a-InGaZnO4 (low density, 4.75 g/cc), O atom (bonded to 1 In and 2 Ga; 3.68 Å from the defect) at an O vacancy (charge 0; the missing O was bonded to 2 In and 1 Zn; nearest metals Zn at 1.6 Å, In at 1.9 Å, In at 2.5 Å, Ga at 3.0 Å and Ga at 3.5 Å) / r2SCAN (remark: not checked against measurements; a learned potential made the glass; with the core hole its sign may differ) / O 1s binding energy shift in the initial-state approximation, relative to the O mean in the pristine film 0.66 eV / initial-state O 1s core-level binding energy shift relative to the same atom in the defect-free structure 0.10 eV
amorphous GaZnO_x (Ga/Zn = 1/5), O atom (bonded to 4 Zn; 3.15 Å from the defect) at an O vacancy (charge +2; the missing O was bonded to 1 Ga and 2 Zn; nearest metals Zn at 2.0 Å, Ga at 2.0 Å, Zn at 2.5 Å, Zn at 3.2 Å and Ga at 3.2 Å) / r2SCAN (remark: not checked against measurements; a learned potential made the glass; without the cell's charged background, about 0.2 eV higher per unit of positive charge; with the core hole its sign may differ) / O 1s binding energy shift in the initial-state approximation, relative to the O mean in the pristine film 0.10 eV / initial-state O 1s core-level binding energy shift relative to the same atom in the defect-free structure 0.24 eV